Computed values

Q: What does VASP (PBE) give for Hg incorporated in a layer of Ga21In15N36 700 nm thick with a dopant density of 1e17 per cm³?
A: The defect level position above Ev is 0.2742 eV, the decimal logarithm of the non-radiative Shockley–Read–Hall lifetime is -5.30 s and the solar cell efficiency is 19.5 %.